Computed values

## GeIr4La2Sn3 [P-4m2], Sn_Ir⁰ defect (site 1 of 3), 30-atom cell
DFT (PBEsol) results
density of states within about 0.4 eV of the Fermi level: 0.583 states/eV per atom

## AsBi2Te [R-3m], (10-10) facet, 7.8 Å film
DFT-LDA results
work function: 4.59 eV

## titanium monotelluride [P4/nmm], 2D sheet, 4 layers
HSE06+D3(BJ) results
calculated band gap: 0.00 eV

## MgS4Se2Zn5 [Cm], Se_Zn⁰ defect (site 5 of 5), 24-atom cell, from the pure elements
r2SCAN+D4 results
formation energy: 4.21 eV

## In2Mg5Sr [Immm], Al_In defect, 1 in 6
MS2 results
density of states within about 0.4 eV of the Fermi level: 0.383 states/eV per atom

## ScPd2Ni [P4/mmm], neutral Pd-on-Sc antisite, 32-atom cell
DFT (PBEsol) results
mean outward shift of the defect site's first shell of neighbours: -0.030 Å
largest shift of a host atom: 0.075 Å

## PdRh2Ru [R-3m]
PET-OMat-S (machine-learned potential) results
formation energy: 0.02 eV/atom

## BaP3Pt2 [P2_1/c], Ir_Pt defect (site 1 of 3), 1 in 8
DFT (PBEsol) results
substitution energy: 0.82 eV